DFT results

wurtzite AlN (space group P63mc), Sr on Al's site, charge -1, no free-carrier scattering, 1e20 defects/cm³ by r²SCAN + T-matrix and Boltzmann transport (remark: this method missed its lab check on dopants that give free carriers) => mean phonon-defect scattering rate from the mass change alone (2 THz) 0.71 ns⁻¹, mean phonon-defect scattering rate from the mass change alone (3 THz) 5.2 ns⁻¹, mean phonon-defect scattering rate from the mass change alone (4 THz) 31 ns⁻¹, mean phonon-defect scattering rate from the mass change alone (6 THz) 200 ns⁻¹, mean phonon-defect scattering rate from the mass change alone (8 THz) 60 ns⁻¹, mean phonon-defect scattering rate from the mass change alone (12 THz) 61 ns⁻¹
4H-SiC (space group P63mc), Er on C's site, 4H polytype, quasi-cubic (k) C site, charge +3, Er relaxed off the site, like an interstitial beside a vacancy, no free-carrier scattering, 1e20 defects/cm³ by r²SCAN + T-matrix and Boltzmann transport (remark: this method missed its lab check on dopants that give free carriers) => mean phonon-defect scattering rate from the mass change alone (2 THz) 3.3 ns⁻¹, mean phonon-defect scattering rate from the mass change alone (3 THz) 36 ns⁻¹, mean phonon-defect scattering rate from the mass change alone (4 THz) 480 ns⁻¹, mean phonon-defect scattering rate from the mass change alone (6 THz) 170 ns⁻¹, mean phonon-defect scattering rate from the mass change alone (8 THz) 66 ns⁻¹, mean phonon-defect scattering rate from the mass change alone (12 THz) 79 ns⁻¹
monoclinic Ga2O3, Si replacing Ga, Ga_tet site, +1 charge state, n_def = 1×10²⁰ cm⁻³, scattering by free carriers not included by PBEsol (partly with r²SCAN force constants) + T-matrix and Boltzmann transport (remark: the same calculation in r2SCAN missed its lab check on dopants that give free carriers; the longest shear waves are probably too slow) => mean phonon-defect scattering rate from the mass change alone (1 THz) 0.031 ns⁻¹
ZnInGaO4 (space group R3m, rhombohedral), La replacing Ga, ordered cell, neutral defect density 1e20 cm⁻³ by r²SCAN + T-matrix and Boltzmann transport (remark: this method missed its lab check; the real, disordered material conducts heat much less well) => mean phonon-defect scattering rate from the mass change alone (0.5 THz) 0.0057 ns⁻¹, mean phonon-defect scattering rate from the mass change alone (1 THz) 0.095 ns⁻¹, mean phonon-defect scattering rate from the mass change alone (1.5 THz) 0.57 ns⁻¹, mean phonon-defect scattering rate from the mass change alone (2 THz) 2.0 ns⁻¹, mean phonon-defect scattering rate from the mass change alone (3 THz) 4.7 ns⁻¹, mean phonon-defect scattering rate from the mass change alone (4 THz) 36 ns⁻¹
zinc-blende BP (space group F-43m, cubic), Sn replacing B, [defect] = 1×10²⁰ cm⁻³, q = +1, ignoring scattering from mobile carriers by r²SCAN + T-matrix and Boltzmann transport (remark: this method missed its lab check on dopants that give free carriers) => mean phonon-defect scattering rate from the mass change alone (1.5 THz) 0.51 ns⁻¹, mean phonon-defect scattering rate from the mass change alone (2 THz) 2.0 ns⁻¹, mean phonon-defect scattering rate from the mass change alone (3 THz) 20 ns⁻¹, mean phonon-defect scattering rate from the mass change alone (4 THz) 270 ns⁻¹, mean phonon-defect scattering rate from the mass change alone (6 THz) 130 ns⁻¹, mean phonon-defect scattering rate from the mass change alone (8 THz) 76 ns⁻¹
C (space group Fd-3m), Re on C's site, charge -1, no free-carrier scattering, 1e20 defects/cm³ by r²SCAN + T-matrix and Boltzmann transport (remark: this method missed its lab check on dopants that give free carriers) => mean phonon-defect scattering rate from the mass change alone (4 THz) 28 ns⁻¹, mean phonon-defect scattering rate from the mass change alone (6 THz) 1500 ns⁻¹, mean phonon-defect scattering rate from the mass change alone (8 THz) 230 ns⁻¹, mean phonon-defect scattering rate from the mass change alone (12 THz) 75 ns⁻¹, mean phonon-defect scattering rate from the mass change alone (16 THz) 54 ns⁻¹, mean phonon-defect scattering rate from the mass change alone (24 THz) 76 ns⁻¹
zinc-blende GaAs (space group F-43m, cubic), F replacing As, 1×10²⁰ cm⁻³ defects in the +2 charge state, F displaced from the lattice site on relaxation, without phonon–carrier scattering by HSE06 (partly with r²SCAN force constants) + T-matrix and Boltzmann transport (remark: the same calculation in r2SCAN missed its lab check on dopants that give free carriers) => mean phonon-defect scattering rate from the mass change alone (0.5 THz) 0.0065 ns⁻¹, mean phonon-defect scattering rate from the mass change alone (1 THz) 0.11 ns⁻¹, mean phonon-defect scattering rate from the mass change alone (1.5 THz) 0.64 ns⁻¹, mean phonon-defect scattering rate from the mass change alone (2 THz) 3.3 ns⁻¹, mean phonon-defect scattering rate from the mass change alone (3 THz) 18 ns⁻¹, mean phonon-defect scattering rate from the mass change alone (4 THz) 5.8 ns⁻¹
alpha-Al2O3 (space group R-3c, rhombohedral), Ge replacing Al, 1×10²⁰ cm⁻³ defects in the -3 charge state, Ge displaced from the lattice site on relaxation, without phonon–carrier scattering by HSE06 (partly with r²SCAN force constants) + T-matrix and Boltzmann transport (remark: the same calculation in r2SCAN missed its lab check on dopants that give free carriers) => mean phonon-defect scattering rate from the mass change alone (2 THz) 0.25 ns⁻¹, mean phonon-defect scattering rate from the mass change alone (3 THz) 1.7 ns⁻¹, mean phonon-defect scattering rate from the mass change alone (4 THz) 8.5 ns⁻¹, mean phonon-defect scattering rate from the mass change alone (6 THz) 140 ns⁻¹, mean phonon-defect scattering rate from the mass change alone (8 THz) 84 ns⁻¹, mean phonon-defect scattering rate from the mass change alone (12 THz) 38 ns⁻¹
wurtzite GaN (space group P63mc, hexagonal), Sb replacing Ga, [defect] = 1×10²⁰ cm⁻³, q = +2, ignoring scattering from mobile carriers by HSE06 (partly with r²SCAN force constants) + T-matrix and Boltzmann transport (remark: the same calculation in r2SCAN missed its lab check on dopants that give free carriers) => mean phonon-defect scattering rate from the mass change alone (1 THz) 0.026 ns⁻¹, mean phonon-defect scattering rate from the mass change alone (1.5 THz) 0.15 ns⁻¹, mean phonon-defect scattering rate from the mass change alone (2 THz) 0.55 ns⁻¹, mean phonon-defect scattering rate from the mass change alone (3 THz) 5.2 ns⁻¹, mean phonon-defect scattering rate from the mass change alone (4 THz) 43 ns⁻¹, mean phonon-defect scattering rate from the mass change alone (6 THz) 23 ns⁻¹
zinc-blende AlP (space group F-43m, cubic), Sb replacing P, uncharged defects, concentration 1×10^20 cm^-3 by PBEsol (partly with r²SCAN force constants) + T-matrix and Boltzmann transport (remark: the same calculation in r2SCAN missed its lab check) => mean phonon-defect scattering rate from the mass change alone (1 THz) 0.59 ns⁻¹, mean phonon-defect scattering rate from the mass change alone (1.5 THz) 4.8 ns⁻¹, mean phonon-defect scattering rate from the mass change alone (2 THz) 36 ns⁻¹, mean phonon-defect scattering rate from the mass change alone (3 THz) 120 ns⁻¹, mean phonon-defect scattering rate from the mass change alone (4 THz) 47 ns⁻¹, mean phonon-defect scattering rate from the mass change alone (6 THz) 39 ns⁻¹
zinc-blende InP, Mo replacing In, charge state +1, 2 unpaired electrons, free-carrier scattering neglected, defect concentration 1 × 10²⁰ cm⁻³ by HSE06 (partly with r²SCAN force constants) + T-matrix and Boltzmann transport (remark: the same calculation in r2SCAN missed its lab check on dopants that give free carriers; leaves out scattering by the defect's spin or reorientation) => mean phonon-defect scattering rate from the mass change alone (0.5 THz) 0.0012 ns⁻¹, mean phonon-defect scattering rate from the mass change alone (1 THz) 0.026 ns⁻¹, mean phonon-defect scattering rate from the mass change alone (1.5 THz) 0.24 ns⁻¹, mean phonon-defect scattering rate from the mass change alone (2 THz) 2.1 ns⁻¹, mean phonon-defect scattering rate from the mass change alone (3 THz) 5.7 ns⁻¹
diamond cubic Si (space group Fd-3m), Cl on Si's site, charge +1, no free-carrier scattering, 1e20 defects/cm³ by r²SCAN + T-matrix and Boltzmann transport (remark: this method missed its lab check on dopants that give free carriers; rough, as its electronic state depends on the k-points; rough, as an atom is too loosely held to be harmonic; its structure depends on the supercell's size) => mean phonon-defect scattering rate from the mass change alone (1 THz) 0.0018 ns⁻¹, mean phonon-defect scattering rate from the mass change alone (1.5 THz) 0.010 ns⁻¹, mean phonon-defect scattering rate from the mass change alone (2 THz) 0.036 ns⁻¹, mean phonon-defect scattering rate from the mass change alone (3 THz) 0.33 ns⁻¹, mean phonon-defect scattering rate from the mass change alone (4 THz) 2.4 ns⁻¹, mean phonon-defect scattering rate from the mass change alone (6 THz) 3.1 ns⁻¹